Calculated properties

A (110)-oriented surface of zircon-type gadolinium vanadate (film thickness 7.7 Å) was studied in GGA-PBE, where its surface energy γ equals 0.7 J m-2.
Within GGA-PBE, a (10-10)-oriented surface of hexagonal dihafnium sulfide (Hf<sub>2</sub>S) (space group P6<sub>3</sub>/mmc) (film thickness 8.7 Å) (remark: doubtful: it includes the strain energy of another functional's geometry) is found to have a surface energy γ of 2.2 J m-2.
A (001)-oriented surface of B20 RuGe (film thickness 7.2 Å) was studied in GGA-PBE (remark: doubtful: it includes the strain energy of another functional's geometry), where its surface energy γ equals 1.6 J m-2.
Within GGA-PBE, a (010)-oriented surface of monoclinic SnGeTe<sub>2</sub> (space group Cm) (film thickness 4.3 Å) is found to have a surface energy γ of 0.2 J m-2.
The (001) surface of ZrTi4N5 (space group Immm) (15.1 Å film) was studied in MACE-MPA-0 (machine-learned potential), where its surface energy γ equals 2.4 J m-2.
A (101)-oriented surface of rutile tin dioxide (film thickness 10.8 Å) was studied in SevenNet-l3i5 (machine-learned potential), where its surface energy γ equals 1.4 J m-2.
Within EAM (force field), a (11-20)-oriented surface of L11 NiCu (space group R-3m) (film thickness 3.8 Å) is found to have a surface energy γ of 2.9 J m-2.
Within PET-OMat-S (machine-learned potential), the (100) surface of Co2NiSi6 (space group Immm) (7.6 Å film) is found to have a surface energy γ of 1.5 J m-2.
A (001)-oriented surface of rutile titanium dioxide (space group P4<sub>2</sub>/mnm) (film thickness 8.8 Å) was studied in MACE-MPA-0 (machine-learned potential), where its surface energy γ equals 1.0 J m-2. Measurements on TiO2 (rutile, P42/mnm) find a mean surface energy of 2.2 J/m² (calorimetry).
A (100)-oriented surface of monoclinic Fe<sub>4</sub>Co (space group C2/m) (film thickness 3.5 Å) was studied in EAM (force field), where its surface energy γ equals 1.7 J m-2.
The (010) surface of Pt3NiSi4 (space group P21/m) (3.5 Å film) was studied in r2SCAN+rVV10 (remark: doubtful: it includes the strain energy of another functional's geometry), where its surface energy γ equals 1.5 J m-2.
A (100)-oriented surface of Cu2Sb-type manganese aluminum germanide (space group P4/nmm) (film thickness 9.6 Å) was studied in optB86b-vdW (remark: doubtful: it includes the strain energy of another functional's geometry), where its surface energy γ equals 1.7 J m-2.